Computed values

PBEsol gives ordered GaSb$_{0.75}$P$_{0.25}$ (space group P-43m) (under uniaxial strain of -1.5% in the [111] direction) a density of states within about 0.2 eV of the Fermi level of 0.032 states/eV per atom, an energy relative to the unstrained cell of 1.854 meV/atom and a uniaxial stress, positive in tension of -1.527 GPa.
MACE-MPA-0 (machine-learned potential) gives SrMg$_2$Ti$_2$O$_7$ (space group Imm2) a volume of 12 Å³/atom.
HSE06 gives ordered Zn$_{0.5}$Hg$_{0.5}$Se$_{0.5}$Te$_{0.5}$ (space group Cm) a formation energy of -0.5 eV/atom.
PBEsol predicts that MgYGaO$_4$ (space group Imma) has a volume of 12 Å³/atom.